DFT results

amorphous HfO2 surface with an OH density of 6.7 nm⁻², ZrCl4 adsorbed on a full inhibitor layer of butanethiol (bound by BuSH + OH* → C4H9S* + H2O; 3.3 per nm²), less one molecule per cell,, 1.19 nm² supercell, gas pressure 10 Pa
functional: transition-state theory on rev-vdW-DF2//r²SCAN+rVV10
remark: not checked against measurements; one patch of a glass that a learned potential made; with estimated vibrations
log10(equilibrium coverage) of the molecularly adsorbed species at 250 °C, as a fraction of sites and with reactions neglected: -0.7